Calculated properties

B2 SmCd by PBEsol → N(E) within ~0.2 eV of E_F 4.360 states/eV per atom, average electron speed at the Fermi level 0.839 10⁵ m/s, degree of spin polarisation around E_F 87.25 %, largest atomic spin magnetic moment 5.506 μB
dicalcium nitride [R-3m], (11-20) facet, 3.6 Å slab by r2SCAN → N(E) within ~0.2 eV of E_F 0.346 states/eV per atom
TiMo2 [Fmmm], (010) facet, 6.9 Å slab by PBE → N(E) within ~0.2 eV of E_F 1.335 states/eV per atom
GaBSb2 [P3m1], (11-20) surface, 6.0 Å film by PBE+D3 (remark: doubtful) → N(E) within ~0.2 eV of E_F 0.204 states/eV per atom
2H-tantalum disulfide, free-standing 2D crystal, 5-layer slab by PBE+D3(BJ) → N(E) within ~0.2 eV of E_F 0.734 states/eV per atom
indium bismuthide [F-43m] by PBE (remark: doubtful) → N(E) within ~0.2 eV of E_F 0.091 states/eV per atom
CoPtGeSi [P21] by PBEsol → N(E) within ~0.2 eV of E_F 0.377 states/eV per atom
BaCu2PAs [I4mm], (100) facet, 6.1 Å slab by LDA (remark: doubtful) → N(E) within ~0.2 eV of E_F 0.608 states/eV per atom